First-principles data

r2SCAN+rVV10 gives polar o-ZrO2 with 3.12% of the cations replaced by Mg and 1.56% of the O sites left vacant as compensation ((111) film with ε_xx = ε_yy = -1% in the film plane, one quasirandom Zr31MgO63 supercell, monodomain, index 1 for the long axis, index 3 for the polarization direction relative to fluorite) a clamped-ion term e33^(0) of 0.62 C/m², a relaxed-ion minus clamped-ion piezoelectric constant e33 of -2.33 C/m² and a C33 at fixed internal atomic coordinates of 426 GPa.

r2SCAN + transition-state theory gives a-Ga-Zn-O (Ga:Zn = 1:2) containing an H_i defect (156-atom supercell, sample 4) (remark: a learned potential made the glass; the activation energy is too high, to judge by measurements) an E_a from an Arrhenius fit of the defect diffusivity over 100–400 °C, charge state +1 of 1.26 eV and a base-10 logarithm of the diffusivity prefactor D_0 in cm²/s in the +1 charge state, 100–400 °C of -1.2.

r2SCAN+rVV10//rev-vdW-DF2 predicts that bond cleavage in adsorbed SiI3N(C(CH3)(NCH(CH3)2))(CH(CH3)2) yielding the adsorbates iPr-amd and SiI3 on silicon-terminated CoSi2(111) (iPr-amd: N,N'-diisopropylacetamidinate) (remark: not checked against measurements; a lower, chelated state may have been missed) has a surface reaction energy ΔE, each adsorbate in its own cell of -2.37 eV.

BEEF-vdW on rescaled rev-vdW-DF2 geometries gives Al-terminated θ-CuAl2(001) with one Cu atom 3.5 Å below the surface replaced by B (remark: the same calculation in rev-vdW-DF2 missed its lab check on pure metals) a substitutional incorporation energy (B source: gaseous BH3 minus 3/2 H2, Cu sink: crystalline Cu) of 0.56 eV.